Simulation summary

Within harmonic transition-state theory on rev-vdW-DF2, the splitting of adsorbed HfF2 into adsorbed HfF and one fluorine adatom on the silicon-terminated (210) face of HfSi (axis lengths b < c < a) (remark: this method missed its lab check on barriers; the barrier may be too low, as DFT didn't follow the whole path) is found to have a log10 of the forward rate constant in s⁻¹ (200 °C) of -3.4, a log10 of the forward rate constant in s⁻¹ (300 °C) of -0.4, a log10 of the forward rate constant in s⁻¹ (400 °C) of 1.7 and a log10 of the backward rate constant in s⁻¹ (300 °C, per site at unit coverages) of 6.7.